Calculated properties

Within HSE06, Rb₂CdSnSe₄ (#121) is found to have a theoretical band-gap energy of 2.70 eV.

Within HSE06, Cu₂CrSe₄ (#121) is found to have a theoretical band-gap energy of 0.87 eV.

AgCrHfS4 (Imma) was studied in HSE06, where its theoretical band-gap energy equals 1.63 eV.

KLiThS₃ (#63) was studied in r²SCAN+rVV10, where its theoretical band-gap energy equals 3.21 eV.

Within r²SCAN+U, KLiPuO₃ (#11) is found to have a theoretical band-gap energy of 1.38 eV.

Ga₂₇As₂₅N₂ (#1) was studied in HSE06, where its theoretical band-gap energy equals 0.85 eV.

Rb₂MgPa₂Se₆ (#12) was studied in HSE06, where its theoretical band-gap energy equals 2.17 eV.

Ca₂YTaN₄ (#10) was studied in HSE06, where its theoretical band-gap energy equals 0.82 eV.

ScNbRh₂Bi₂ (#31) was studied in HSE06, where its theoretical band-gap energy equals 0.94 eV.

Within HSE06, Fr₃MnH₆ (#225) is found to have a theoretical band-gap energy of 0.00 eV.

NaMgBr3 (P-6c2) was studied in HSE06, where its theoretical band-gap energy equals 5.43 eV.

Sr₂BiPdO₆ (#14) was studied in HSE06, where its theoretical band-gap energy equals 0.00 eV.

NaBaGaS₃ (#62) was studied in HSE06, where its theoretical band-gap energy equals 3.56 eV.

Within r²SCAN, CsTl2InF6 (R-3m) is found to have a theoretical band-gap energy of 4.95 eV.

Within r²SCAN, YSc5Rh6 (Cmmm) is found to have a theoretical band-gap energy of 0.00 eV.

Within HSE06, HoAu₃ (#59) (remark: 4f levels left out) is found to have a theoretical band-gap energy of 0.00 eV.